Calculated properties

Formula  Space group  Case  Theory  Ionization potential [eV]  measured
Cd4BeS5  I-4, #82  (210) face, outermost layer S, subsurface Cd4BeS3, from the bulk band edges  HSE06  6.7  -
Tl2Sn2S3  C2/c, #15  (100) face, outermost layer a half-occupied layer of S, subsurface TlSn, from the bulk band edges  r²SCAN+rVV10  5.1  -
Cd2OSe  I-42d, #122  (110) face, outermost layer Cd, subsurface OSe, from the bulk band edges  HSE06  6.1  -
Pd(AsF6)2  P-1, #2  (01-2) face, outermost layer 2 F, subsurface 4 F, from the bulk band edges  r²SCAN+rVV10  9.9  -
Ba2FeO3F  P4/nmm, #129  (001) face, outermost layer F, subsurface Ba, from the bulk band edges  HSE06  4.4  -
orpiment (arsenious sulfide)  P2_1/c, #14  (010) face, outermost layer S, subsurface S and As, from the bulk band edges  HSE06  6.3  -
zincblende gallium monoarsenide  F-43m, #216  (100) face, outermost layer a half-occupied layer of Ga, subsurface As, from the bulk band edges  HSE06  5.0  ionisation energy = 5.4 eV (single crystal, (100) face, 298 K, photoemission yield spectroscopy)
Mg2TaN3  C2/c  (20-1) surface, ending in Mg2TaN3 over Mg2TaN3, from the bulk band edges  r2SCAN  4.8  -
SrMn(SO4)2  R-3, #148  (10-14) face, outermost layer O, subsurface O and O, from the bulk band edges  HSE06  7.7  -
BaP8  P-1  (100) surface, ending in P over P, from the bulk band edges  r2SCAN  4.7  -
Cu2GaAlTe4  I-4, #82  (110) face, outermost layer CuGaTe2, subsurface CuAlTe2, from the bulk band edges  r²SCAN+rVV10  4.8  -
Ba2AgF8  Immm, #71  (112) face, outermost layer F, subsurface Ba, from the bulk band edges  r2SCAN  7.7  -
Cu2MgSiTe4  I-42m, #121  (001) face, outermost layer a half-occupied layer of Cu, subsurface 2 Te, from the bulk band edges  r²SCAN+rVV10  4.7  -
CsTi2Cl7  P2_1/m, #11  (001) face, outermost layer Cs (out of CsCl3), subsurface 3 Cl (out of CsCl3) and Ti2Cl, from the bulk band edges  HSE06  4.6  -
LaY7O12  C2/c, #15  (001) face, outermost layer O, subsurface YO, O and LaY, from the bulk band edges  r2SCAN  4.9  -
HgCdSe2  Pmn2_1, #31  (010) face, outermost layer CdSe, subsurface CdSe, from the bulk band edges  r²SCAN+rVV10  5.8  -